cubic RhAl (rhodium aluminide) (No. 221), freestanding (110) thin film (t = 0.63 nm), 3 atomic layers thick, top surface covered by an ordered oxygen overlayer at 8 atoms nm⁻², T = 300 K, current ∥ [001] by RPBE on rescaled r2SCAN geometries (remark: not checked against measurements) => ballistic-limit G/W 5.38 G₀/nm, ballistic conductance per unit cross-sectional area 0.651 ×10¹⁵ S/m², specific ballistic conductance (G/A) divided by its bulk value 1.36, σ/σ_bulk in the constant relaxation time approximation with τ = τ_bulk 0.881, ballistic conductance normalised by that of the bare film for the same transport direction 0.819
cubic Ir (iridium) (No. 225), freestanding (110) thin film (t = 0.68 nm), 5 atomic layers thick, top surface covered by an ordered oxygen overlayer at 9.5 atoms nm⁻², T = 300 K, current ∥ [001] by PBEsol on rescaled r2SCAN geometries (remark: not checked against measurements) => ballistic conductance per width G/W at -0.2 eV relative to the Fermi level 9.33 G₀/nm, ballistic conductance per width G/W at -0.1 eV relative to the Fermi level 7.44 G₀/nm, ballistic conductance per width G/W at +0.1 eV relative to the Fermi level 8.13 G₀/nm, ballistic conductance per width G/W at +0.2 eV relative to the Fermi level 11.2 G₀/nm
hexagonal WC (tungsten carbide) (No. 187), freestanding (11-20) thin film (t = 1.17 nm), 8 ML, T = 300 K, I ∥ [0001] by PBEsol + non-self-consistent spin-orbit coupling on rescaled r2SCAN geometries (remark: not checked against measurements; functionals differ widely on its moments) => ballistic conductance per width G/W at -0.2 eV relative to the Fermi level 5.29 G₀/nm, ballistic conductance per width G/W at -0.1 eV relative to the Fermi level 5.77 G₀/nm, ballistic conductance per width G/W at +0.1 eV relative to the Fermi level 8.70 G₀/nm, ballistic conductance per width G/W at +0.2 eV relative to the Fermi level 9.81 G₀/nm
orthorhombic NiSi (nickel monosilicide) (No. 62), freestanding (010) thin film (t = 1.17 nm), 7 atomic layers thick, top surface covered by an ordered oxygen overlayer at 3.5 atoms nm⁻², T = 300 K, current ∥ [100] by RPBE on rescaled r2SCAN geometries (remark: not checked against measurements) => ballistic-limit G/W 6.95 G₀/nm, ballistic conductance per unit cross-sectional area 0.454 ×10¹⁵ S/m², specific ballistic conductance (G/A) divided by its bulk value 0.712, σ/σ_bulk in the constant relaxation time approximation with τ = τ_bulk 0.441, ballistic conductance normalised by that of the bare film for the same transport direction 0.778
CoSi2 (Fm-3m), free-standing 0.31 nm thick (111) film, 3 atomic layers, both faces Si-terminated and cut 0.77 Å above the next Co layer, 300 K, current along [1-21] by RPBE on rescaled r2SCAN geometries (remark: not checked against measurements) => ballistic conductance per width G/W at -0.2 eV relative to the Fermi level 4.98 G₀/nm, ballistic conductance per width G/W at -0.1 eV relative to the Fermi level 4.61 G₀/nm, ballistic conductance per width G/W at +0.1 eV relative to the Fermi level 4.00 G₀/nm, ballistic conductance per width G/W at +0.2 eV relative to the Fermi level 3.75 G₀/nm
cubic Ta (tantalum) (No. 229), freestanding (110) thin film (t = 1.4 nm), 6 ML, T = 300 K, I ∥ [001] by PBEsol on rescaled r2SCAN geometries (remark: not checked against measurements) => ballistic conductance per width G/W at -0.2 eV relative to the Fermi level 31.2 G₀/nm, ballistic conductance per width G/W at -0.1 eV relative to the Fermi level 30.1 G₀/nm, ballistic conductance per width G/W at +0.1 eV relative to the Fermi level 29.8 G₀/nm, ballistic conductance per width G/W at +0.2 eV relative to the Fermi level 28.4 G₀/nm
hexagonal MoP (molybdenum phosphide) (No. 187), freestanding (0001) thin film (t = 1.11 nm), 7 atomic planes, Mo termination on each side, ordered H adsorption on the top surface at 5.5 atoms nm⁻², [1-100] transport at 300 K by RPBE on rescaled r2SCAN geometries (remark: not checked against measurements) => ballistic conductance per width G/W at -0.2 eV relative to the Fermi level 9.79 G₀/nm, ballistic conductance per width G/W at -0.1 eV relative to the Fermi level 9.74 G₀/nm, ballistic conductance per width G/W at +0.1 eV relative to the Fermi level 8.95 G₀/nm, ballistic conductance per width G/W at +0.2 eV relative to the Fermi level 8.34 G₀/nm
cubic Rh (rhodium) (No. 225), freestanding (100) thin film (t = 1.14 nm), 6 atomic layers thick, top surface covered by an ordered hydrogen overlayer at 6.9 atoms nm⁻², T = 300 K, current ∥ [001] by r2SCAN meta-GGA (remark: not checked against measurements) => ballistic-limit G/W 22.1 G₀/nm, ballistic conductance per unit cross-sectional area 1.50 ×10¹⁵ S/m², specific ballistic conductance (G/A) divided by its bulk value 0.632, σ/σ_bulk in the constant relaxation time approximation with τ = τ_bulk 0.417, ballistic conductance normalised by that of the bare film for the same transport direction 0.797